Simulation summary

Compound	Space group	Case	Functional	Remark	Total energy referenced to the ferromagnetically initialised calculation [meV per V atom]
V3Se4Te2	P3m1	no spin	r2SCAN+D3(BJ)	doubtful: it includes the strain energy of another functional's geometry	180.8
MgV2O4	Cmcm	ferromagnetic (010) planes stacked antiferromagnetically	HSE12s	doubtful: it includes the strain energy of another functional's geometry	-25.72
Ca2VO4	I-42d	non-spin-polarized	r2SCAN	-	480.6
NbVS2Se2	P-3m1	non-spin-polarized	r2SCAN+rVV10	doubtful: the k-mesh, or the interpolation on it, may be too coarse	145.4
Sc2V2O7	C2/m	non-spin-polarized	LDA+U	doubtful: it includes the strain energy of another functional's geometry	446.9
Sr2VNbO6	C2/m	ferromagnetic (001) planes stacked antiferromagnetically	HSE06	doubtful: it includes the strain energy of another functional's geometry	-138.9
In2VF6	C2/m	non-spin-polarized	BLYP	doubtful: it includes the strain energy of another functional's geometry	358.3